Calculated properties

DFT-LDA gives the (11-20) surface of Au3Sb2 [R-3m, no. 166] (d_slab = 4.0 Å) a workfunction of 4.92 eV.
GGA-PBEsol predicts that LaBiO3 [Pnma, no. 62] (remark: without LO-TO splitting) has a highest optical phonon frequency at Γ of 527 cm^-1.
r²SCAN predicts that Si replacing Tl in Cu2TlInS4 [I-4, no. 82] (1/4 substitution) has a substitutional energy of -0.04 eV.
HSE06+D3(BJ) predicts that Bi substituting for Se in TeSeF [P-1] (1 in 12) has a calculated energy separation between the highest filled and lowest empty states of 0.000 eV.